Simulation summary

- monoclinic HfO₂, Li_Hf, charge -2, spin 1/2, about C1 symmetry, nucleus: Hf with 7 O at 2.04 to 2.26 Å, 4.76 Å from the atom with the most spin: DD-PBE0 on HSE06 geometries (remark: this charge is never the stable one) Voronoi atomic spin population ρ 0.001 electrons